First-principles data

Crystal  Space group  System  Functional  Result
tolbachite (copper dichloride)  -  two-dimensional (2D) nanosheet, 5 layers  DFT (LDA)  total magnetic moment per atom 0.01 μ_B/atom
triclinic KCl₃ (potassium trichloride)  P-1, #2  (001) face, 7.6 Å film  HSEsol  ionization potential (IP) 7.92 eV